First-principles data

| compound | symmetry | method | DOS within ~0.2 eV of EF [states/eV per atom] | average vF [10⁵ m/s] |
|---|---|---|---|---|
| Nb-W-Pt-Cu compound NbWPtCu | Pmm2 | MS2 | 0.690 | 3.884 |